Simulation summary

BaV2O2F8 [P-1]; r²SCAN+rVV10; bulk modulus: 37 GPa
CaCo2GeC [Cmcm]; DFT (r2SCAN); bulk modulus: 138 GPa
Hf-Ir-Sn compound Hf3Ir2Sn3 [P-62m]; DFT (r2SCAN); permittivity at 633 nm (ε1): 1.3; permittivity at 633 nm (ε2): 26
Ti-Ni-Pd compound Ti2NiPd6 [Fmmm]; DFT (r2SCAN); shear modulus: 62.0 GPa; Young's modulus: 167 GPa; Poisson ratio: 0.34; density: 10.1 g/cm³; hydrostatic bulk modulus: 178 GPa; universal anisotropy index: 0.65
SrRhGe [P4/nmm]; r²SCAN+rVV10; unscreened plasma energy of free electrons: 3.44 eV; least unscreened plasma energy over polarisations: 3.18 eV; lowest plasmon: 10.24 eV; plasmonic quality −ε1/ε2 at 633 nm: 0.28; sunlight absorbed by an opaque piece: 51 %; daylight through a 10 nm film: 42 %
Ba3Lu2WO9 (barium lutetium tungsten oxide) [P-3m1]; DFT (r2SCAN); hole mass (in the ab plane): 1.4 m_e; hole mass (along c): 2.3 m_e
Pd-Ag-Au compound PdAg2Au [F-43m]; DFT (r2SCAN); states at the Fermi level: 0.26 per eV per atom
delta-strontium metasilicate; r²SCAN + spin-orbit coupling; valence spin splitting: 0.00 meV; valence spin splitting coefficient α: 0.00 eV Å; conduction spin splitting: 0.00 meV; conduction spin splitting coefficient α: 0.00 eV Å
V-Mn-Ni compound VMn4Ni15 [P4/mmm]; DFT (r2SCAN); magnetic moment: 1.1 μB/atom
La2IrGe2 (lanthanum iridium germanide) [C2/m]; DFT (r2SCAN); elastic constant (C46): 9.9 GPa
Ba3Ca3Cr2N8 (barium calcium chromium nitride) [P212121]; DFT (r2SCAN); hole mass (along a): 4.2 m_e; hole mass (along c): 8.8 m_e; hole mass (along b): 8.9 m_e
C11H18Cl3N2NbO2 [P-1]; r²SCAN+rVV10; energy above hull: 244 meV/atom; cohesive energy: 4.48 eV/atom; density: 1.76 g/cm³